interstitial Ni inside the layer in free-standing monolayer 2H-WS2
functional: HSE06
remark: the same atoms are lower as another defect; not checked against measurements
binding energy of the free neutral atom to the sheet (positive if bound): -4.19 eV

free-standing 2H-MoTe$_2$ monolayer with an B interstitial inside the layer
functional: r2SCAN+rVV10
remark: not checked against measurements
binding energy of the free neutral atom to the sheet (positive if bound): 4.87 eV

interstitial Pt inside the layer in free-standing monolayer 2H-WSe2
functional: rev-vdW-DF2
remark: the same atoms are lower as another defect; not checked against measurements
binding energy of the free neutral atom to the sheet (positive if bound): 1.69 eV

single S atom adsorbed on a suspended 2H-MoS$_2$ monolayer
functional: rev-vdW-DF2
remark: not checked against measurements
binding energy of the free neutral atom to the sheet (positive if bound): 2.12 eV